First-principles data

Formula, Space group, System, Theory, Remark, Result
"MgO(111) after surface hydroxylation, with 13.1 OH/nm² in bridging positions", -, "surface Mg atom (bonded to 5 O, and to F of the adsorbate; 1.1 Å below the adsorbate-free surface's top heavy atom; Mg-O 2.01 to 2.12 Å, Mg-adsorbate F 1.98 Å; one of 2 alike) beside reacted WF6 (split into F5OW (with O from the slab, with no bond to the surface) and F (on Mg)), surface concentration Γ = 1.09 nm⁻²", PBEsol ΔSCF on r2SCAN+rVV10 geometries, "its lab check passed, but had no case like this; its calibration, in a metal, may not carry over; other products may be lower", "core-level Mg 2p3/2 binding energy (from the vacuum level of the adsorbate-free surface, calibrated to one measured line) 51.39 eV"
In-Zn-O in the amorphous phase (In:Zn at. ratio 1:2), -, "In atom (neighbours O at 2.11, 2.11, 2.14, 2.15 and 2.28 Å; nearest metal Zn at 3.05 Å; 2.43 Å from the defect) at an O vacancy (charge +2; the missing O was bonded to 2 In and 2 Zn; nearest metals In at 2.4 Å, In at 2.4 Å, Zn at 2.5 Å, Zn at 2.5 Å and Zn at 2.8 Å)", r2SCAN, "not checked against measurements; a learned potential made the glass; includes a lasting rearrangement of the glass; without the cell's charged background, about 0.2 eV higher per unit of positive charge; with the core hole its sign may differ", initial-state In 1s binding-energy shift (relative to its element's mean in the defect-free film) 0.41 eV; initial-state In 1s binding-energy shift (relative to the same atom without the defect) 0.35 eV
TiN, Fm-3m, "cleavage through a sheet of Cr on Ti sites in the (100) plane, 2.79 Cr per nm² or 1 per 4 primitive cells of the plane, neutral cell, cut between atomic planes 2.12 Å apart, with Ti and N outermost on both sides", r2SCAN+rVV10 on r2SCAN geometries, not checked against measurements, "change in the relaxed work of separation per Cr atom (its segregation energy from the crystal to the new surface, negative if it embrittles) -0.16 eV; relative change in the relaxed work of separation (from the pure crystal's) -2.0 %; relaxed work of separation (both faces together) 3.51 J/m²"
reaction 2 MoH2Cp2(g) + 15/16 (CH3)2NNH2(g) → Mo2N(s) + 67/16 CpH(g) + 15/16 CH4(g) + 7/8 NH3(g), -, -, r2SCAN+rVV10//rev-vdW-DF2, "this method missed its lab check, putting depositions too far uphill", electronic reaction energy -1.66 eV; reaction free energy with each gas at 1 bar (200 °C) -4.11 eV; reaction free energy with each gas at 1 bar (300 °C) -4.62 eV; reaction free energy with each gas at 1 bar (400 °C) -5.11 eV
polar o-phase (Pca21) ZrO2 (100) film with 6 layers of metal ions and vacuum on both sides, -, "polar axis c, 1×2 cell, bare, doped with 1 N for O and 1 F for O per 51 Å² cell, dopants in the outermost cation layer", PBEsol on r2SCAN+rVV10 geometries, the same calculation in r2SCAN+rVV10 missed its lab check; the doped film is only metastable with the dopants in the middle, segregation energy from the film's middle (negative if favorable) -0.825 eV per N
HCOOH(ads) → COOH(ads) + H(ads) on Ru(10-15) at a PhEt precoverage of 1.8 nm⁻², -, "1.69 nm² cell, PhEt: ethylbenzene", harmonic transition-state theory on r2SCAN+rVV10//rev-vdW-DF2, the same calculation in rev-vdW-DF2 missed its lab check on clean surfaces' barriers; an adsorbed state may be short-lived; the saddle is mainly another motion than the bond's breaking, log10 of the forward rate constant in s⁻¹ (200 °C) 10.8; log10 of the forward rate constant in s⁻¹ (300 °C) 11.2; log10 of the forward rate constant in s⁻¹ (400 °C) 11.5
"aniline adsorbed on Ge(111), with one H on each top Ge atom", -, molecularly adsorbed at 0.80 per nm², r2SCAN+rVV10, -, shortest nonbonded distance from adsorbate C to surface H 2.65 Å
reaction MoCp2Cl2* → Mo(cyclo[CCHCHCHCH])CpCl2* + H* on Mo(110) precovered with 11.4 Si per nm², -, A = 1.75 nm², optB88-vdW//rev-vdW-DF2, the same calculation in rev-vdW-DF2 missed its lab check on clean surfaces' barriers; the surface itself rearranges, activation barrier from the adsorbed reactant 1.03 eV; energy of the transition state relative to the gas-phase reactant -0.22 eV
InGaZnO4 (amorphous), -, "O atom (bonded to 1 In, 1 Ga and 2 Zn; 2.47 Å from the defect) at an O vacancy holding one H (charge -1; as H on metal; the missing O was bonded to 1 Ga and 3 Zn; nearest metals Zn at 1.6 Å, Zn at 1.8 Å, Ga at 1.9 Å, Zn at 2.0 Å and In at 3.4 Å)", r2SCAN, "such values missed their lab check; a learned potential made the glass; metals trap two of the electrons, and in HSE06 such forms are almost never as stable as charge +1", quadrupole coupling C_Q of ¹⁷O -2.27 MHz; field-gradient asymmetry η 0.54
amorphous InGaZnO_x (In/Ga/Zn molar ratio 4/2/3), -, "O atom (bonded to 1 In, 1 Ga and 2 Zn; 3.41 Å from the defect) at interstitial H (charge +1; as a hydroxyl; nearest metals In at 2.6 Å, In at 2.7 Å, In at 2.8 Å, In at 2.9 Å and Ga at 3.1 Å)", HSE06 on r2SCAN geometries, such values missed their lab check; a learned potential made the glass, quadrupole coupling C_Q of ¹⁷O -1.93 MHz
amorphous In-Zn oxide (In:Zn = 5:1), -, "O atom (bonded to 3 In and 1 Zn at 2.01 to 2.36 Å), defect-free, quenched sample 5", r2SCAN with semicore states, such values missed their lab check; a learned potential made the glass, quadrupole coupling C_Q of ¹⁷O 1.66 MHz
amorphous Ga2O3, -, "O atom (bonded to 3 Ga; 2.86 Å from the defect) at an O vacancy (charge 0; the missing O was bonded to 3 Ga; nearest metals Ga at 1.4 Å, Ga at 1.5 Å, Ga at 2.8 Å, Ga at 3.2 Å and Ga at 3.3 Å)", HSE06 on r2SCAN geometries, such values missed their lab check; a learned potential made the glass, quadrupole coupling C_Q of ¹⁷O 5.01 MHz
(101)-oriented alpha-cristobalite SiO2 with a silanol number of 4.9 OH/nm2 (all single silanols), -, "reaction O-H* + SiH2Me2 → O-SiHMe2* + H2 (first ligand exchange), simulation cell of area 1.63 nm²", rev-vdW-DF2//r2SCAN+rVV10, not checked against measurements, "adsorption energy before reaction (negative if bound) -0.37 eV; reaction energy (from the separated reactants to the separated products) -1.16 eV; reaction energy (from the separated reactants to the adsorbed products, before desorption) -1.21 eV; desorption energy of the gaseous product 0.05 eV"
zinc-blende gallium monoarsenide, -, "vacancy-silicon pair (VAs–SiGa), charge +1, spin 1/2, about Cs symmetry, nucleus: Si with 3 As at 2.39 Å, part of the defect and with the most spin", PBEsol on HSE06 geometries, this charge is never the stable one; the isotropic part lacks core polarization, isotropic ²⁹Si hyperfine coupling a -473 MHz; axial ²⁹Si hyperfine coupling b (A∥ = a + 2b) -33.2 MHz
"Si(100)-(2×1), with one H on each dimer atom", -, "band of the rock of CH3 bonded to C (the 2nd highest in wavenumber of 5 such; 4 modes per cell) at the reacting site after the step Si-H* + Mo(NtBu)2(NMe2)2 → Si-Mo(NtBu)2(NMe2)* + HNMe2, 1.2 nm² cell", r2SCAN+rVV10, the product may have lower forms, harmonic wavenumber (intensity-weighted mean) 1039 cm-1; harmonic wavenumber with D in place of H 827 cm-1
pristine RuO2(110), -, "ordered monolayer of the thiol C4H10S (R-SH → RS* + H*, R = butyl, H* on a surface anion), 5.1 molecules/nm², 2 per cell", optB88-vdW on rev-vdW-DF2 geometries, "this kind of calculation missed its lab check; r2SCAN+rVV10's magnetism here may be an artefact; such changes were mostly too negative; noisy by about 0.05 eV; without spin, though the layer may be magnetic", change in work function on coating -2.22 eV
monoclinic hafnium(IV) oxide, -, "vacancy-nitrogen pair (VO–NO), first O site 4-coordinate by Hf, mean 2.20 Å, second O site 3-coordinate by Hf, mean 2.08 Å, spin-only moments 1 μB (charge +2) and 0 μB (charge +1), charge +2 in a higher-lying local minimum", HSE06, one charge is never the lowest (negative U); the host also self-traps holes; such energies were too low in their lab check, vertical photoionization energy (hole release from charge +2) 2.11 eV
clean Ir(111), -, "band of the Ir-O stretch of O bonded to Ir and Mo (mixed with the Mo-Cl stretch of Cl bonded to Ir and Mo; one mode per cell) at the reacting site after the step MoO2Cl2 → MoOCl2* + O*, simulation cell of 1.0 nm²", rev-vdW-DF2, not checked against measurements; the product may have lower forms, "infrared intensity (per cell, field normal to the surface) 0.5 km/mol"
Nb in place of one Rh atom 3.7 Å below the Rh(100) surface, -, -, BEEF-vdW on rescaled rev-vdW-DF2 geometries, the same calculation in rev-vdW-DF2 missed its lab check on pure metals, "substitution energy (Nb taken from solid Nb, Rh returned to solid Rh) -1.66 eV"
wurtzite AlN, P63mc, "Y on Al's site next to a vacancy of Al, charge -1, spin 1, about Cs symmetry, nucleus: Al with 4 N at 1.86 to 1.90 Å, 1.86 Å from the atom with the most spin, mean of 2 alike", PBEsol on HSE06 geometries, the isotropic part lacks core polarization, isotropic ²⁷Al hyperfine coupling a -10.7 MHz; axial ²⁷Al hyperfine coupling b (A∥ = a + 2b) 0.53 MHz
"Hf0.75Zr0.25O2 + 12.5 at.% La (cation basis), orthorhombic Pbca, antipolar, with 3.12% of O sites empty to balance the dopant charge", -, "no applied stress, one SQS realization with cell contents Hf21Zr7La4O62", r2SCAN+rVV10, not checked against measurements, calculated band gap (counting any defect levels) 4.34 eV
gas-phase dissociation Si(nBu)Cl3 → SiCl3 + nBu, -, -, CCSD(T)//ωB97X-D3(BJ), not checked against measurements, bond dissociation energy at 0 K 3.96 eV
amorphous In-Ga-Zn oxide (In:Ga:Zn = 2:1:2), -, "Ga atom (neighbours O at 1.82, 1.83 and 1.86 Å; H at 1.63 Å; nearest metal Zn at 2.96 Å; 1.63 Å from the defect) at an O vacancy holding two H (charge 0; as two H on metals; the missing O was bonded to 1 In, 1 Ga and 1 Zn; nearest metals Ga at 1.7 Å, Zn at 2.1 Å, In at 2.2 Å, Zn at 3.4 Å and Ga at 3.5 Å)", HSE06 ΔSCF on r2SCAN geometries, not checked against measurements; a learned potential made the glass, core-level Ga 2p binding-energy shift (relative to its element's mean in the defect-free film) 0.44 eV
hafnium zirconate, #7, "hydrogen-yttrium pair (H_i–Y_Zr), polar orthorhombic phase, Hf and Zr in alternate (001) planes, charge +1, spin 1/2, about C1 symmetry, nucleus: O with 2 Hf at 2.10 to 2.15 Å, 1 O at 2.34 Å and 1 Y at 2.40 Å, with the most spin", r2SCAN on HSE06 geometries, "a lower, rearranged state exists", quadrupole coupling eQVzz/h of ¹⁷O -8.70 MHz; net spin on the atom (in its Voronoi cell) 0.536 electrons
gas-phase dissociative ionization e⁻ + CoH(iPr-amd) → CoH + iPr-amd⁺ (rearranged) + 2 e⁻, -, "iPr-amd: N,N'-diisopropylacetamidinato", B2GP-PLYP-D3(BJ)//ωB97X-D3(BJ), not checked against measurements; spin-contaminated; an electronic state is unsure, thermochemical threshold energy at 0 K 9.62 eV
perovskite cell of 8 CaTiO3 units with co-substitution of 4 Ca by Bi and 4 Ti by Sc, -, "one special quasirandom structure, stress-free, monoclinic Cc", PBEsol, not checked against measurements, "lowest zone-center optical phonon (40-atom cell, no LO-TO splitting) 50 cm-1; highest zone-center optical phonon (40-atom cell, no LO-TO splitting) 767 cm-1"
OH on the Al-terminated (110) surface of D0₂₃ ZrAl3, -, -, rev-vdW-DF2, -, shortest bond from adsorbate O to surface Al 1.92 Å; O-H bond length within the adsorbate 0.98 Å
clean Pd(111), -, "ordered monolayer of the carboxylic acid C19H38O2 (R-COOH → RCOO* + ½ H2, R = octadecyl)", BEEF-vdW on rev-vdW-DF2 geometries, this kind of calculation missed its lab check; r2SCAN+rVV10's magnetism here may be an artefact, "packing density with the lowest energy per molecule (out of 3.81, 4.36 and 5.09) 3.81 molecules/nm²"
the reaction CH3CH(CH3)NH* → CH3CH(CH3)N* + H* on Al/Cu-terminated η2-CuAl(001) (axes b < c < a), -, -, harmonic transition-state theory on RPBE//rev-vdW-DF2, -, "log10 of the forward rate constant in s⁻¹ (200 °C) -1.2; log10 of the forward rate constant in s⁻¹ (300 °C) 1.3; log10 of the forward rate constant in s⁻¹ (400 °C) 3.1; log10 of the backward rate constant in s⁻¹ (300 °C, per site at unit coverages) 7.8"
c-diindium trioxide, -, "zinc-nitrogen pair (ZnIn–NO), charge +3, spin 1/2, on the In site with 6 O at a mean 2.19 Å, about C1 symmetry, nucleus: In with 5 O at 2.07 to 2.17 Å, 3.69 Å from the atom with the most spin", r2SCAN on HSE06 geometries, "the sign means little, as η is near 1", quadrupole coupling eQVzz/h of ¹¹⁵In -181 MHz
cubic Sc2O3, Ia-3, interstitial W, DD-RSH-CAM, "a lower state may be missing; spin-orbit coupling matters here, and is left out; less sure for a partly filled d or f shell; an unsure finite-size correction; the host's gap may be too wide; this method missed its lab check", transition level above valence band (+6/+5) 2.26 eV; transition level below conduction band (+6/+5) 5.02 eV
hexagonal gallium mononitride, -, "niobium replacing gallium (NbGa), q = +1, spin S = 1/2", HSE06, "from a small supercell, whose images affect the defect strongly", on-site force constant of Nb (softest direction) 16.2 eV/Å²; on-site force constant of Nb (intermediate direction) 18.2 eV/Å²; on-site force constant of Nb (stiffest direction) 33.1 eV/Å²